Calculated properties

| Crystal | Space group | Theory | Remark | Result |
|---|---|---|---|---|
| RbAgPtF6 | P312, #149 | PET-MAD-S 1.6+D3(BJ) (machine-learned potential) | without LO-TO splitting | top zone-centre optical mode 592 cm-1 |
| LuInNb2O8 | Cm, #8 | WC | doubtful | directionally averaged hole effective mass (harmonic mean) 3.687 m_e |
| AlGa2SbO7 | Cm, #8 | HSE06 | - | calculated bandgap 3.65 eV |
| YScCdAg | P4mm | r2SCAN | - | electronic density of states near the Fermi level (within about 0.2 eV) 0.739 states/eV per atom; mean carrier speed at the Fermi energy 3.846 10⁵ m/s; polarization-averaged intraband plasma energy 3.971 eV; Drude ħω_p (ab-plane component) 4.538 eV; intraband plasma energy for polarisation parallel to the c axis 2.475 eV; bulk resistivity × MFP, directional mean 14.39 10⁻¹⁶ Ω m² |